{"compound": "Zr5Ti5Ge6", "space_group": "Amm2", "system": "neutral Zr monovacancy (V(Zr)) (next to 5 Ge, 5 Ti and 5 Zr), calculated in a cell of 32 atoms", "method": "vdW-DF2", "density of states within about 0.4 eV of the Fermi energy [states/eV per atom]": 0.700}
{"compound": "LaCrCl3F3", "space_group": "Fmm2", "method": "PBEsol", "highest phonon frequency at q = 0 for the cell used in the calculation [cm-1]": 537.2, "largest local spin magnetic moment μ_spin [μB]": 2.459}
{"compound": "Mg2Sc3Pd3", "space_group": "P63/mcm", "system": "Lu substituting for Sc, 1 in 12", "method": "HSE06", "density of states within about 0.4 eV of the Fermi energy [states/eV per atom]": 0.602}
{"compound": "LuCuO2", "space_group": "P63/mmc", "system": "Sr substituting for Lu, 1 in 8", "method": "MS-PBEl", "remark": "doubtful: it includes the strain energy of another functional's geometry", "energy of substitution [eV]": 3.11}
{"compound": "Sr3GeO", "space_group": "Pnma", "method": "r²SCAN", "electron band mass [m₀]": 0.19}
{"compound": "Rb2K2CdBi2", "space_group": "R-3m", "system": "Tl atom occupying a Cd lattice site (Tl(Cd)), substituted fraction x = 1/4", "method": "N12", "remark": "doubtful: it includes the strain energy of another functional's geometry", "energy of substitution [eV]": 0.73}
{"compound": "Sc3Ru2Co (010) surface", "space_group": "Cmmm", "system": "6.6-Å-thick slab", "method": "SevenNet-0 (machine-learned potential)", "specific surface energy [J/m2]": 1.74}
{"compound": "Y6PtIn2", "space_group": "P-62m", "method": "r²SCAN", "density of states within about 0.4 eV of the Fermi energy [states/eV per atom]": 1.236}
{"compound": "Ba2SiTeS3", "space_group": "Cc", "method": "r²SCAN", "remark": "doubtful", "harmonic mean of the directional hole effective masses [m₀]": 0.639}
{"compound": "TiV8Mo3", "space_group": "P3m1", "system": "Pb substituting for Mo (next to 3 Mo, 1 Ti and 12 V), 1 in 9", "method": "rev-vdW-DF2", "density of states within about 0.4 eV of the Fermi energy [states/eV per atom]": 0.941}
{"compound": "Pt5Ni (010) surface", "space_group": "Cmmm", "system": "17.4-Å-thick slab", "method": "r²SCAN", "density of states within about 0.2 eV of the Fermi energy [states/eV per atom]": 1.294, "spin polarisation in the vicinity of the Fermi level [%]": -26.42, "largest local spin magnetic moment μ_spin [μB]": 1.121}
{"compound": "Y3TaO7", "space_group": "Cmcm", "system": "Sr substituting for Y (8-fold site), 1 in 12", "method": "HSE06", "remark": "doubtful: the cell's symmetry or starting geometry may have kept it from a lower structure", "theoretical max. energy gap near E_F [eV]": 4.602, "theoretical energy gap between occupied and unoccupied states [eV]": 0.000, "total spin moment per cell [μB]": 1, "largest local spin magnetic moment μ_spin [μB]": 0.302}